Calculated properties

Ru diffusion along the symmetrical [1-10] tilt boundary (Σ = 3, (112) boundary plane) in face-centred cubic Rh by DFT (PBEsol) (remark: the same calculation in r2SCAN missed its lab check) -> vacancy-mediated migration barrier of substitutional Ru on Rh sites along [1-10], as an Ru–vacancy pair 1.26 eV, vacancy-mediated migration barrier of substitutional Ru on Rh sites along [11-1], as an Ru–vacancy pair 1.27 eV, E_m(Ru_i) along [1-10], interstitial or interstitialcy 0.84 eV, E_m(Ru_i) along [11-1], interstitial or interstitialcy 0.84 eV